Simulation summary

revTPSS gives rhombohedral FeIrCo$_{12}$ (R$\bar{3}$, rhombohedral) (remark: doubtful: it includes the strain energy of another functional's geometry) an E$_{mix}$ (ref. IrCo$_6$ and FeCo$_6$, both R$\bar{3}$) of -3.478 meV/atom.